According to r2SCAN+rVV10, a wurtzite AlN(0001) thin film sandwiched between TaC(110) electrodes under short-circuit conditions (abrupt monodomain MFM stack, film of 8 cation layers, rs-TaC strained to its lattice, layers numbered from tail to head of P) (remark: not checked against measurements; an electrode reconstructed) has an out-of-plane polar displacement of cations relative to anions in cation layer 7 of 0.59 Å and an out-of-plane polar displacement of cations relative to anions in cation layer 8 of 0.62 Å. At the r2SCAN+rVV10 level, a T-phase (P4mm) PbZr0.5Ti0.5O3 (001) layer between two grounded Au (001) contacts (16 cation planes thick, ending in (Zr,Ti)O2 below and PbO above, ordered alloy, fcc Au strained to fit the film, abrupt single-domain model, polarized toward the top interface, planes counted from the interface that the polarization points away from) (remark: not checked against measurements) shows an out-of-plane polar displacement of cations relative to anions in cation layer 7 of 0.32 Å, an out-of-plane polar displacement of cations relative to anions in cation layer 8 of 0.42 Å, an out-of-plane polar displacement of cations relative to anions in cation layer 9 of 0.32 Å, an out-of-plane polar displacement of cations relative to anions in cation layer 10 of 0.42 Å, an out-of-plane polar displacement of cations relative to anions in cation layer 11 of 0.32 Å and an out-of-plane polar displacement of cations relative to anions in cation layer 12 of 0.42 Å. According to r2SCAN+rVV10, a shorted capacitor of wurtzite Al0.67Sc0.33N (0001) between IrO2-ended SrIrO3(001) electrodes (8 cation planes thick, ordered alloy with zigzag chains of the rarer cation, cubic perovskite SrIrO3 strained to fit the film, single domain, polarity named as it started, planes counted from the interface that the polarization points away from) (remark: not checked against measurements; the electrode is strained by up to 5.1%; the film didn't stay uniform, so its phase and any polarization are only the starting ones; an electrode reconstructed; an interface reacted) has an out-of-plane polar displacement of cations relative to anions in cation layer 7 of 0.46 Å and an out-of-plane polar displacement of cations relative to anions in cation layer 8 of 0.49 Å. According to r2SCAN+rVV10, the SrIrO3(001)/wz-GaN(0001)/SrIrO3(001) heterostructure in short circuit with IrO2 electrode termination at both interfaces (8 cation planes thick, cubic perovskite SrIrO3 strained to fit the film, single domain, planes counted from the interface that the polarization points away from) (remark: not checked against measurements; an electrode reconstructed; an interface reacted) has an out-of-plane polar displacement of cations relative to anions in cation layer 7 of 0.64 Å and an out-of-plane polar displacement of cations relative to anions in cation layer 8 of 0.64 Å. According to r2SCAN+rVV10, a shorted capacitor of polar (Pca21) Hf0.5Zr0.5O2 (001) between Ti-ended TiN(111) electrodes (8 cation planes thick, ordered alloy, rock-salt TiN strained to fit the film, abrupt single-domain model, polarization counted from cubic fluorite, with Nb in place of all the outermost cations and 1/2 O added for each outermost cation at its top interface, polarized away from the top interface, planes counted from the interface that the polarization points away from) (remark: not checked against measurements; the film became distorted at an interface) has an out-of-plane polar displacement of cations relative to anions in cation layer 7 of 0.15 Å. At the r2SCAN+rVV10 level, the SrRuO3(001)/wz-GaN(0001)/SrRuO3(001) heterostructure in short circuit with RuO2 electrode termination at both interfaces (8 cation planes thick, cubic perovskite SrRuO3 strained to fit the film, single domain, planes counted from the interface that the polarization points away from) (remark: not checked against measurements; an electrode reconstructed; an interface reacted) shows an out-of-plane polar displacement of cations relative to anions in cation layer 7 of 0.62 Å and an out-of-plane polar displacement of cations relative to anions in cation layer 8 of 0.62 Å. At the r2SCAN+rVV10 level, a short-circuited bottom SrRuO3(001) (SrO-terminated) / tetragonal P4mm BaTiO3(001) / top Ag(001) capacitor (film 17 cation planes thick, TiO2-terminated, cubic perovskite SrRuO3 and fcc Ag both strained to fit the film, abrupt interfaces and a single domain, polarized downward, planes counted in the direction of P) (remark: not checked against measurements) shows an out-of-plane polar displacement of cations relative to anions in cation layer 7 of 0.15 Å, an out-of-plane polar displacement of cations relative to anions in cation layer 8 of 0.13 Å, an out-of-plane polar displacement of cations relative to anions in cation layer 9 of 0.15 Å, an out-of-plane polar displacement of cations relative to anions in cation layer 10 of 0.14 Å, an out-of-plane polar displacement of cations relative to anions in cation layer 11 of 0.15 Å and an out-of-plane polar displacement of cations relative to anions in cation layer 12 of 0.14 Å. At the r2SCAN+rVV10 level, a shorted capacitor of tetragonal (P4mm) PbZr0.5Ti0.5O3 (001) between Rh(001) electrodes (17 cation planes thick, ending in PbO, ordered alloy, fcc Rh strained to fit the film, single domain, planes counted from the interface that the polarization points away from) (remark: not checked against measurements; the electrode is strained by up to 6.0%; an interface reacted) shows an out-of-plane polar displacement of cations relative to anions in cation layer 7 of 0.49 Å, an out-of-plane polar displacement of cations relative to anions in cation layer 8 of 0.36 Å, an out-of-plane polar displacement of cations relative to anions in cation layer 9 of 0.49 Å, an out-of-plane polar displacement of cations relative to anions in cation layer 10 of 0.36 Å, an out-of-plane polar displacement of cations relative to anions in cation layer 11 of 0.49 Å and an out-of-plane polar displacement of cations relative to anions in cation layer 12 of 0.36 Å. At the r2SCAN+rVV10 level, a T-phase (P4mm) PbZr0.5Ti0.5O3 (001) layer between two grounded Cr (001) contacts (16 cation planes thick, ending in (Zr,Ti)O2 below and PbO above, ordered alloy, bcc Cr strained to fit the film, abrupt single-domain model, polarized toward the top interface, planes counted from the interface that the polarization points away from) (remark: not checked against measurements) shows an out-of-plane polar displacement of cations relative to anions in cation layer 7 of 0.36 Å, an out-of-plane polar displacement of cations relative to anions in cation layer 8 of 0.48 Å, an out-of-plane polar displacement of cations relative to anions in cation layer 9 of 0.36 Å, an out-of-plane polar displacement of cations relative to anions in cation layer 10 of 0.48 Å, an out-of-plane polar displacement of cations relative to anions in cation layer 11 of 0.36 Å and an out-of-plane polar displacement of cations relative to anions in cation layer 12 of 0.47 Å.